amorphous HfO2 on monolayer WS2, Hf atom (bonded to 6 O at 2.06 to 2.36 Å; 2.1 Å from the defect's centre; 5.4 Å into the amorphous HfO2 from the interface) at an O vacancy (charge 0; 6.2 Å into the amorphous HfO2 from the interface) in a stack; r2SCAN ΔSCF on HSE06+D3(BJ) geometries (remark: atoms' shifts narrowly missed their lab check; one small model of the interface; the frozen core made Hf's shifts 21% too large in test molecules); Hf 4f core-level shift with respect to the mean binding energy in the interior of a-HfO2 without the defect -0.50 eV
Ni(CO)4 adsorbed on Ni-terminated δ-Ni2Si(100) (axes b < a < c) precovered with 13.4 Si per nm², 1.05 nm² cell; rev-vdW-DF2 (remark: this method missed its lab check on clean surfaces; the surface itself rearranges); binding energy to the surface (negative if bound) -1.10 eV
aqueous oxidation of the Si-Si bond of SiF3-SiF3 (a cluster model of silicon) by peracetic acid, explicit solvation by 3 extra waters, 1 molar etchant, oxidation in more than one elementary step; LC-ωPBE-D3(BJ)/SMD//B3LYP-D4 (remark: this method missed its lab check; no saddle was found, so a constrained structure stands in for it); relative Gibbs free energy of transition state 4 at 25 °C (Si–O bond cleavage and H transfer, separated reactants = 0) 3.6 kJ/mol
amorphous Ga-Zn oxide (Ga:Zn = 5:1), O atom (bonded to 2 Ga and 1 Zn; 2.67 Å from the defect) at an O vacancy holding one H (charge +1; as H on metal; the missing O was bonded to 3 Ga; nearest metals Ga at 1.6 Å, Ga at 1.9 Å, Ga at 2.3 Å, Ga at 3.2 Å and Ga at 3.6 Å); r2SCAN (remark: such values missed their lab check; a learned potential made the glass; includes a lasting rearrangement of the glass); ¹⁷O quadrupole coupling constant (C_Q) 5.27 MHz; quadrupolar asymmetry parameter ηQ 0.68
clean (-111)-oriented monoclinic HfO2 surface, Cl atom (bonded to Ta, and to Hf of the surface; one of 2 alike) of intact adsorbed TaCl5, coverage 0.76 × 10¹⁴ cm⁻²; PBEsol ΔSCF on r2SCAN+rVV10 geometries (remark: its lab check passed, but had no case like this); Cl 2p3/2 binding energy (referenced to the vacuum level of the adsorbate-free surface, calibrated to one measured line) 203.99 eV
the gas-phase protolysis SnCl4 + PH3 → Sn(PH2)Cl3 + HCl; r2SCAN-D4//ωB97X-D3(BJ) (remark: the same calculation in ωB97M-V missed its lab check on activation energies); H(TS) − H(separated reactants) at 298 K on the singlet (S = 0) surface 92.0 kJ/mol
interstitial O in the Al2O3/Ge(001) interface region, 1.5 Å into the Ge from interface 2, the lower (001) face of Ge against Al2O3, bonded to 2 Ge at charge 0, bonded to 1 Al + 2 Ge at charge -2, Fermi level at the VBM of Ge, against O2 molecules; HISS (remark: one site in one model; not converged with the cell's size; not checked against measurements); defect formation energy in charge state 0 -2.49 eV; defect formation energy in charge state -1 -0.91 eV
In-Ga-Zn oxide (amorphous, 2:1:3 metal atomic ratio), O atom (neighbours Ga at 1.95 Å (which has 5 O), Zn at 2.11 Å (3 O), In at 2.34 Å (5 O), In at 2.36 Å (6 O), In at 2.46 Å (5 O); 2.1 Å from the defect) at an O vacancy (charge 0; the missing O was bonded to 2 In and 1 Zn; nearest metals Zn at 1.3 Å, In at 2.1 Å, In at 2.2 Å, Ga at 2.9 Å and Ga at 3.0 Å), 1 eV smearing, energy calibration from the experimental ZnO peak position; LAK with a full core hole on r2SCAN geometries (remark: such values missed their lab check; a learned potential made the glass); O K-edge absorption onset at a cross section of 0.25 Mb 531.48 eV; absorption-weighted mean photon energy ⟨E⟩ at the O K edge from 528 to 548 eV 538.54 eV; O K-edge XAS peak position (1st of 3 peaks) 532.9 eV; O K-edge photoabsorption peak location (no. 2 of 3) 538.1 eV; energy position of peak 3 of 3 in the O K-edge absorption spectrum 546.0 eV
Al3Ta (I4/mmm), D0₂₂ lattice strained normal to the (100) plane, in-plane lattice parameters held fixed; r2SCAN (remark: not checked against measurements; approximate; only a few wavevectors were tested); σ_true at first loss of stability (by phonon softening) 28.0 GPa; tensile engineering strain at first instability 15.5 %
Os (P6_3/mmc), vacancy-assisted Cr migration, substituting for Os, as a complex with a vacant Os site; optB86b-vdW on r2SCAN geometries; Cr magnetic moment at the saddle point 0 μ_B
TiC (Fm-3m), interstitial S, most stable site, S takes a site of C and pushes that atom out, S next to 6 Ti, host C displaced off the lattice sites; r2SCAN (remark: rough, from a coarse k-mesh); trace of the relaxation volume tensor 16.0 Å^3
BiSbTe3 (P2/m), Sn-on-Bi substitution (Sn_{Bi}), ordered alloy, under the most favorable growth conditions for the defect, Δμ_Sn = -0.58 eV and Δμ_Bi = -0.67 eV relative to the elemental phases; r2SCAN+rVV10 with HSE06 band edges + a hydrogenic model with r2SCAN's band mass (remark: an unsure finite-size correction; not checked against measurements); formation energy in the 0 charge state with the Fermi level at the valence band maximum 0.22 eV
amorphous In-Ga-Zn oxide (In:Ga:Zn = 1:1:2), O atom (bonded to 1 In and 3 Zn; 3.12 Å from the defect) at an O vacancy holding two H (charge +2; as one H on metal and a hydroxyl; the missing O was bonded to 2 In and 2 Zn; nearest metals Zn at 1.9 Å, In at 2.2 Å, In at 2.5 Å, Zn at 2.6 Å and Ga at 3.3 Å); LAK on r2SCAN geometries (remark: such values missed their lab check; a learned potential made the glass); ¹⁷O quadrupole coupling constant (C_Q) -1.16 MHz
Al3Sc (Pm-3m), vacancy-assisted Zr migration, starting from an Zr_Al–V_Al pair, whose minimum-energy arrangement puts Zr on the Sc sublattice; optB86b-vdW on r2SCAN geometries (remark: the same calculation in r2SCAN missed its lab check; an upper bound); diffusion activation energy at constant vacancy concentration 0.94 eV
the reaction BBr2* → BBr* + Br* on Mo(111); harmonic transition-state theory on rev-vdW-DF2 (remark: this method missed its lab check on barriers; no saddle was found on the path; a reactant or product has no intact minimum; further bonds break past the saddle); lg(k_fwd/s⁻¹) at 200 °C 13.0; lg(k_fwd/s⁻¹) at 300 °C 13.1; lg(k_fwd/s⁻¹) at 400 °C 13.1
ZrO2 in the antipolar Pbca structure, dual-substituted on the cation sublattice with 6.25% Mg and 12.5% Ta, σ = 0, single SQS configuration, Zr26Ta4Mg2O64; r2SCAN+rVV10; average effective coordination number of Ta 6.6; average bond length of Ta 2.045 Å; average effective coordination number of Zr 6.8; average bond length of Zr 2.143 Å; average effective coordination number of Mg 6.5; average bond length of Mg 2.170 Å